DFT results

SiH2 adsorbed on bare monoclinic ZrO2(-111), coverage 0.75 per nm², intact
functional: r2SCAN+rVV10
remark: a bond of the surface opens
minimum H-Zr distance between adsorbate H and surface Zr: 2.25 Å
minimum Si-O distance between adsorbate Si and surface O: 1.62 Å
largest adsorption-induced change in Si-H bond length: -0.046 Å